DFT results

Cl-terminated Si(001)-(2×1), reaction SiH2(g) + Cl* → SiH2Cl* (insertion in a surface bond) at a surface Ge atom next to Ge, 2.36 nm² slab cell by ωB97M-V//r²SCAN+rVV10 (remark: not checked against measurements; a lower path may exist) → activation barrier relative to the adsorbed state 0.03 eV, reverse reaction barrier 1.48 eV
am-InGaZnO4, O atom (bonded to 1 In, 2 Ga and 2 Zn; 3.25 Å from the defect) at interstitial H (charge +1; as a hydroxyl; nearest metals Zn at 2.3 Å, In at 2.5 Å, Zn at 2.6 Å, Ga at 2.6 Å and Zn at 2.8 Å) by r²SCAN (remark: not checked against measurements; a learned potential made the glass; without the cell's charged background, about 0.2 eV higher per unit of positive charge; with the core hole its sign may differ) → initial-state contribution to the O 1s binding energy shift from the average over O atoms in the defect-free film -0.15 eV, initial-state chemical shift of the O 1s XPS binding energy from the same atom's defect-free value -0.06 eV
gas-phase reaction YCp2(OEt) → YCp2 + OEt by a collision-limit estimate on ωB97M(2)//PBE0-D3(BJ) (remark: not checked against measurements) → maximum possible log10 k∞ at 200 °C, k∞ in s⁻¹ -33.1, maximum possible log10 k∞ at 300 °C, k∞ in s⁻¹ -23.9, maximum possible log10 k∞ at 400 °C, k∞ in s⁻¹ -17.4
amorphous SiO2 with 4.1 OH per nm², reaction O-H* + Hf(NEtMe)4 → O-Hf(NEtMe)3* + HNEtMe (with further changes of bonds; Hf(NEtMe)4 = tetrakis(ethylmethylamido)hafnium), 1.45 nm² cell, gas at 10 Pa by transition-state theory on optB88-vdW//r²SCAN+rVV10 (remark: r2SCAN+rVV10 missed its lab check on sticking probabilities; an upper limit; no saddle was found; one patch of a glass that a learned potential made; other bonds change too; the slab has a lower form) → log10 of the net rate per site in s⁻¹ at 150 °C, for this reaction in the absence of competing ones 4.1, log10 of the net rate per site in s⁻¹ at 250 °C, for this reaction in the absence of competing ones 4.1, log10 of the net rate per site in s⁻¹ at 350 °C, for this reaction in the absence of competing ones 4.0, log10 of the net rate per site in s⁻¹ at 450 °C, for this reaction in the absence of competing ones 4.0
gaseous Ta(CF3)Cl4, name: tetrachloro(trifluoromethyl)tantalum by ωB97X-D3(BJ) → zero-point vibrational energy (ZPVE) 0.519 eV
a free-standing (110) film of 6 cation layers cut from tetragonal (P42/nmc) HfO2, indexed on a 3.6 × 3.6 × 5.2 Å cell, with 2 NH3 taken up on each face per 26 Å² cell by r²SCAN+rVV10 (remark: not checked against measurements; the film left that phase as it relaxed, and what it became depends on the search; the phase may yet survive in DFT) → average surface M–O_3c bond length 2.08 Å, average Bader charge of surface O_3c -1.30 e, average surface M–O_4c bond length 2.18 Å, average Bader charge of surface O_4c -1.35 e, mean metal–ligand bond length of surface OH species attached to 2 metal centres 2.14 Å, average Bader charge of surface OH bonded to 2 cations -0.70 e
Mg and Zr co-doped wurtzite GaN (4.17% and 4.17% of cation sites, respectively), σ = 0, Ga44Mg2Zr2N48 SQS (one configuration), homogeneous P reversal, wurtzite → h-BN-like → inverted wurtzite by r²SCAN+rVV10 → saddle-point volume per cation site 22.51 Å3, axial ratio c/a at the transition state 1.406, calculated VBM–CBM gap (at the transition state) 1.86 eV
ZnO (space group P6_3mc) doped with 5.9×10²⁰ cm⁻³ of Ga replacing 1.39% of the Zn atoms, periodic charge-neutral doping, pristine r2SCAN lattice constants, SOC not included by TASK on r²SCAN geometries (remark: the same calculation in HSE06 missed its lab check) → m*_opt ∥ c (undoped host, rigid bands, same n) 0.386 m_0, optical effective mass normal to c of the undoped host at the same electron density in the rigid-band approximation 0.404 m_0
aqueous-phase reaction of H3PO4, aided by H3O⁺, with the silicon nitride model compound Si(NH2)3-N(SiH3)2 to break the Si–N bond, explicit solvation by 3 extra waters, 1 molar etchant in preassociated form, associative channel by PBE0-D3(BJ)/SMD//B3LYP-D4 (remark: this method missed its lab check; in ωB97M-V/SMD it lies below a neighboring minimum, so is no barrier from that side) → G(TS2) − G(separated reactants) for H transfer at 25 °C -95.2 kJ/mol, free energy of the H-transfer transition state TS4 relative to the isolated reactants at 25 °C -129.9 kJ/mol
Σ65 (740)[001] symmetric tilt grain boundary in diamond-cubic Si by r²SCAN (remark: not checked against measurements) → W_sep referenced to bulk-cut surfaces after relaxation 2.63 J/m2, energy per unit area to cleave the defect-free crystal along the boundary planes 3.29 J/m2
an O vacancy near the interface of Al2O3 on GaN(0001), 1.1 Å into the amorphous Al2O3 from interface 2, the N face, (000-1), of GaN against Al2O3, at a site bonded to 3 Al, Fermi level at the VBM of GaN, against O2 molecules by HISS (remark: one site in one model; a nearby site is lower; a lower state of another sort isn't counted; a lower structure may be missing; not checked against measurements) → E^f (q = +2) 2.88 eV
Al2O3 in non-crystalline form, reaction Al-O + CH3OH → Al-OCH3 + H-O of one molecule with one Al-O bond, one typical reaction site, bond length 1.81 Å, first shell of the attacked Al: 4 O, of the leaving O: 4 Al at 105°, 106° and 109° to the bond by r²SCAN on r²SCAN+rVV10 geometries (remark: the same calculation in r2SCAN+rVV10 missed its lab check on reaction energies; a learned potential made the glass; other bonds change too; the search is unsure in glasses with a metal; includes a lasting rearrangement of the glass) → E(product) − E(empty glass) − E(free molecule) 4.68 eV
Al7BN8 in No. 8, Mo replacing B (Mo(B)), alloy with ordered site occupancies by r²SCAN → d_min(Mo–N), q = +3 1.86 Å, off-center distance of the Mo dopant, charge state +3 0.14 Å, d_min(Mo–N), q = +2 1.89 Å, off-center distance of the Mo dopant, charge state +2 0.20 Å, d_min(Mo–N), q = +1 1.99 Å, off-center distance of the Mo dopant, charge state +1 0.26 Å
SiF3CH3* → CH3* + SiF3* on W(110) by r²SCAN+rVV10//rev-vdW-DF2 (remark: the same calculation in rev-vdW-DF2 missed its lab check; DFT didn't follow the whole path) → E_TS − E_IS, with the adsorbed reactant as initial state 0.37 eV, apparent activation barrier, referenced to the gas-phase reactant -0.07 eV
TaN in P-6m2, interstitial B, most stable site, B takes a site of N and pushes that atom out, B next to 1 N, host N displaced off the lattice sites, B taken from α-rhombohedral B by r²SCAN (remark: not checked against measurements) → solution energy E_sol excluding zero-point energy 5.55 eV
clean Mo(110), F atom (bonded to Si) of intact adsorbed SiF4, at a coverage of 0.89/nm² by PBEsol ΔSCF on r²SCAN+rVV10 geometries (remark: not checked against measurements; at best metastable, as a reacted form is lower) → ΔE_B(F 1s) relative to Si-bonded F in SiF4 gas with the surface's pre-adsorption work function added -3.92 eV
the gas-phase dissociative electron attachment e⁻ + Ru(CO)4(NMe3) → Ru(CO)3(NMe3)⁻ + CO by ωB97M-V//ωB97X-D3(BJ) (remark: not checked against measurements) → 0 K thermochemical limit for the reaction 0.56 eV
amorphous oxide with a metal composition of In:Ga:Zn = 5:1:3, Zn atom (neighbours O at 1.93, 1.94 and 2.04 Å; H at 1.64 Å; nearest metal In at 2.75 Å; 1.64 Å from the defect) at an O vacancy holding one H (charge -1; as H on metal; the missing O was bonded to 3 In and 1 Zn; nearest metals In at 1.9 Å, Zn at 2.3 Å, In at 2.3 Å, In at 2.5 Å and In at 3.7 Å) by LAK on r²SCAN geometries (remark: such values missed their lab check; a learned potential made the glass; it may ionize in a larger cell; metals trap two of the electrons, and in HSE06 such forms are almost never as stable as charge +1) → C_Q (e²qQ/h) of ⁶⁷Zn 15.9 MHz, electric-field-gradient (EFG) asymmetry η 0.41
amorphous Ga-Zn oxide (Ga:Zn = 2:1), O atom (bonded to 1 Ga and 2 Zn at 1.87 to 1.93 Å), defect-free, quenched sample 2 by r²SCAN with semicore states (remark: such values missed their lab check; a learned potential made the glass) → ¹⁷O C_Q 4.72 MHz
am-In2O3, In atom (bonded to 6 O at 2.12 to 2.37 Å), melt-quench model no. 1, without defects by r²SCAN (remark: such values missed their lab check, which had only other elements; a learned potential made the glass) → ¹¹⁵In C_Q -156 MHz, electric-field-gradient (EFG) asymmetry η 0.29
polar orthorhombic (Pca21) Hf0.5Zr0.5O2 with Ce on 3.12% of the cation sites, stress-free, one quasi-random Zr16Hf15CeO64 cell, uniform polarization reversal with the polar and spacer layers swapping roles by r²SCAN+rVV10 (remark: not checked against measurements; another path to the same state is lower) → switching barrier E_b 93.5 meV per formula unit
Ir(111), with a quarter layer of O in fcc hollows (2×2), N atom (bonded to 3 Si, and to Ir of the surface) of intact adsorbed trisilylamine, coverage 0.98 per nm² by RPBE ΔSCF on r²SCAN+rVV10 geometries (remark: not checked against measurements; at best metastable, as a reacted form is lower) → ΔE_B(N 1s) relative to N bound to 3 Si in SiH3(NSi2H6)(g), with the adsorbate-free work function φ added to the Fermi-referenced E_B -0.34 eV
the aqueous cleavage of the Si-O bond of Si(OSiH3)2F-OSiH3 (a cluster model of SiO2) by HF with H3O⁺, 3 further explicit waters, etchant at 1 mol/L, its parts already together, associative path by ωB97M-V/SMD//B3LYP-D4 (remark: this method missed its lab check) → electronic energy of the entrance-channel complex relative to the separated-reactant asymptote -40.2 kJ/mol, electronic energy of the first transition structure (Si–F formation accompanied by H transfer) measured from the reactants at infinite separation -18.5 kJ/mol, ΔE_el (separated reactants → INT1 adduct) -33.7 kJ/mol, TS2 electronic energy (H transfer, vs. free reactants) -21.3 kJ/mol, INT2 (adduct) electronic energy relative to infinitely separated reactants -30.1 kJ/mol, third-step (Si–O bond scission) transition-state electronic energy relative to the reactants at infinite separation -26.1 kJ/mol
otherwise H-terminated 4H-SiC(000-1) with bilayer steps, reaction H(g) + Cl* → HCl(g) (abstraction by a radical) at a surface Si atom at a step's edge, H* on an Si next to the site, 2.62 nm² cell by transition-state theory on ωB97M-V//r²SCAN+rVV10 (remark: r2SCAN+rVV10 missed its lab check on barriers) → base-10 logarithm of the per-site rate (s⁻¹, per free site) of barrier crossing from the gas at 1 Torr and 1100 °C 2.5, base-10 logarithm of the per-site rate (s⁻¹, per free site) of barrier crossing from the gas at 1 Torr and 1350 °C 3.0, base-10 logarithm of the per-site rate (s⁻¹, per free site) of barrier crossing from the gas at 1 Torr and 1600 °C 3.4